BEEF-vdW run on (100)-oriented GdAu2Si2 surface (I4/mmm), thickness t = 8.5 Å finished: electronic density of states near the Fermi level (within about 0.2 eV) = 0.871 states/eV per atom, degree of spin polarisation around E_F = -34.31 %, largest atomic spin magnetic moment = 6.735 μB